First-principles data

Formula & Symmetry & Case & Functional & Remark & Result \\
\hline
Hf$_{2}$ZrGeO$_{8}$ & P2/m & -0.5% biaxial strain in the (001) plane & DFT-PBEsol & - & hole effective mass m$_{h}$* harmonically averaged over directions 1.890 m_0; elastic strain energy 0.619 meV/atom; direction-averaged in-plane stress σ$_{ip}$ (positive for tension) -1.497 GPa \\
Ba$_{2}$ZrTiO$_{6}$ & Amm2 & - & DFT (LDA) & doubtful & hole effective mass m$_{h}$* harmonically averaged over directions 1.368 m_0 \\
TiC2O6 & C222 & - & optB88-vdW & doubtful & hole effective mass m$_{h}$* harmonically averaged over directions 2.037 m_0 \\
Ge2STe & Pm & - & DFT (r2SCAN) & - & hole effective mass m$_{h}$* harmonically averaged over directions 0.538 m_0 \\
BaSr$_{2}$MgGe$_{2}$O$_{8}$ & P$\bar{3}$m1 & -3% biaxial strain in the (0001) plane & DFT-PBE & doubtful & hole effective mass m$_{h}$* harmonically averaged over directions 1.481 m_0; elastic strain energy 16.69 meV/atom \\
HfTi$_{3}$O$_{8}$ & Immm & - & DFT (r2SCAN) & - & hole effective mass m$_{h}$* harmonically averaged over directions 2.524 m_0 \\
Sn$_{5}$S$_{3}$Se$_{7}$ & Cm & - & PBE+D3(BJ) & doubtful & hole effective mass m$_{h}$* harmonically averaged over directions 0.744 m_0 \\
LiNbS$_{3}$ & R3c & -1.5% biaxial strain in the (0001) plane & DFT-PBE & - & hole effective mass m$_{h}$* harmonically averaged over directions 0.707 m_0; elastic strain energy 2.468 meV/atom; direction-averaged in-plane stress σ$_{ip}$ (positive for tension) -1.365 GPa \\
TaNb2VO10 & Pm & at 6 GPa & DFT-PBE & - & hole effective mass m$_{h}$* harmonically averaged over directions 2.322 m_0 \\
AgNCO & R3m & - & DFT (LDA) & - & hole effective mass m$_{h}$* harmonically averaged over directions 1.177 m_0 \\
Au$_{2}$ZnSiS$_{4}$ & I$\bar{4}$2m & at 6 GPa & DFT-PBEsol & - & hole effective mass m$_{h}$* harmonically averaged over directions 0.243 m_0 \\
SrBiO$_{2}$I & Cmcm & - & PBEsol+D3 & doubtful & hole effective mass m$_{h}$* harmonically averaged over directions 1.803 m_0 \\
Li$_{2}$TiTeO$_{6}$ & R3 & on the lattice of Li2ZrTeO6 & DFT (r2SCAN) & doubtful: two programs disagree under PBEsol & hole effective mass m$_{h}$* harmonically averaged over directions 3.974 m_0 \\
SrMgOS & R3m & at 12 GPa & DFT-PBEsol & - & hole effective mass m$_{h}$* harmonically averaged over directions 0.609 m_0 \\
BaAl2HfO6 & P4/mmm & - & DFT-PBE & doubtful & hole effective mass m$_{h}$* harmonically averaged over directions 2.227 m_0 \\
CsNaGe$_{2}$Br$_{6}$ & Pm & - & r2SCAN+D3(BJ) & doubtful & hole effective mass m$_{h}$* harmonically averaged over directions 1.976 m_0 \\
SnGe7SSe7 & Pm & +1.5% uniaxial strain along [001], other dimensions held & rVV10 & - & hole effective mass m$_{h}$* harmonically averaged over directions 0.398 m_0 \\
Mg$_{6}$ZnO$_{7}$ & R$\bar{3}$m & +1.2% biaxial strain in the (0001) plane & DFT-PBE & - & hole effective mass m$_{h}$* harmonically averaged over directions 2.244 m_0; elastic strain energy 2.898 meV/atom; direction-averaged in-plane stress σ$_{ip}$ (positive for tension) 4.212 GPa \\
CsCdClI$_{2}$ & Pmmm & - & DFT-PBE & doubtful & hole effective mass m$_{h}$* harmonically averaged over directions 0.624 m_0 \\
Cd2ZnS3 & Imm2 & - & DFT (r2SCAN) & - & hole effective mass m$_{h}$* harmonically averaged over directions 0.372 m_0 \\
GaS & P6$_{3}$mc & +3.38% shear strain between [1-100] and [11-20] & optB88-vdW & - & hole effective mass m$_{h}$* harmonically averaged over directions 0.386 m_0 \\
ScSbO$_{4}$ & Cmmm & - & WC & - & hole effective mass m$_{h}$* harmonically averaged over directions 1.623 m_0 \\
KMgYN$_{2}$ & P$\bar{4}$m2 & - & TPSS & - & hole effective mass m$_{h}$* harmonically averaged over directions 2.411 m_0; modulus of rigidity (Hill average) 16.86 GPa; Young's modulus E in the Hill approximation 44.14 GPa; elastic tensor component C$_{11}$ 97.95 GPa; elastic tensor component C$_{12}$ 57.66 GPa \\
W2Mo2S5Se3 & Pm & -2.4% uniaxial strain along [100] & GFN1-xTB (tight binding) & doubtful & hole effective mass m$_{h}$* harmonically averaged over directions 1.052 m_0 \\